Calculated properties

Q: What does DFT-r2SCAN give for the (11-20) surface of β-NaS [P63/mmc] (6.7 Å film)?
A: The electron affinity is 2.62 eV.

Q: What does DFT-r2SCAN give for WMoTe4 [P21/m]?
A: The density of states within about 0.4 eV of the Fermi level is 0.289 states/eV per atom.

Q: What does DFT-PBE give for HfZrN2 [P4/mmm]?
A: The lattice constant a is 3.229 Å, the lattice constant c is 4.572 Å, the density is 10.37 g/cm³, the mean distance to the nearest neighbour is 2.283 Å and the shortest distance between two atoms is 2.283 Å.

Task: estimate the PW91 result for the (100) surface plane of tetragonal FeNi₃ [I4/mmm, tetragonal] (7.0 Å thick).
Answer: magnetic moment 1.23 μB/atom

Task: estimate the DFT-PBE result for a substitutional fluorine impurity at the hydrogen site (14-fold site) in tetragonal La₂H₅ [I4₁/amd, tetragonal] (x_F = 10%).
Answer: density of states within about 0.4 eV of the Fermi level 0.181 states/eV per atom

Task: estimate the DFT-PBE result for orthorhombic TiHf₂ZrO₈ [C222, orthorhombic].
Answer: volume 13.6 Å³/atom

Q: What does DFT-r2SCAN give for a substitutional antimony impurity at the tin site (next to 2 Si and 2 Sn) in monoclinic ordered Si₀.₅Ge₀.₁₂₅Sn₀.₃₇₅ [P2, monoclinic] (1 out of 12) (remark: doubtful)?
A: The density of states within about 0.4 eV of the Fermi level is 0.134 states/eV per atom.

Q: What does DFT-r2SCAN give for monoclinic Al₂Zn₃Pt₃ [Pm, monoclinic]?
A: The lattice constant a is 5.327 Å, the lattice constant b is 4.085 Å and the lattice constant c is 5.330 Å.